{"compound": "glassy InGaZnO4", "system": "O atom (neighbours Zn at 2.02 Å (which has 3 O), Zn at 2.03 Å (4 O), In at 2.16 Å (6 O), In at 2.17 Å (6 O); 2.52 Å from the defect) at an O vacancy (charge 0; the missing O was bonded to 1 Ga and 2 Zn; nearest metals Ga at 1.5 Å, Zn at 1.5 Å, Zn at 2.2 Å, Ga at 3.2 Å and Ga at 3.6 Å)", "method": "LAK ΔSCF on r²SCAN geometries", "remark": "not checked against measurements; a learned potential made the glass", "O 1s core-level binding energy shift relative to the O average in the defect-free film [eV]": -0.50}